Crystal  Functional  Remark  Thermal conductivity (Allen-Feldman, 100 K) [W/(m·K)]  Thermal conductivity (Allen-Feldman, 150 K) [W/(m·K)]  Thermal conductivity (Allen-Feldman, 200 K) [W/(m·K)]  Thermal conductivity (Allen-Feldman, 250 K) [W/(m·K)]  Thermal conductivity (Allen-Feldman, 400 K) [W/(m·K)]  Thermal conductivity (Allen-Feldman, 500 K) [W/(m·K)]
Si46B33H21 glass (ρ = 2.183 g/cm³)  r2SCAN+rVV10  a learned potential made the glass; this method failed its lab check; its conductivities tend to be low  0.350  0.458  0.522  0.562  0.618  0.634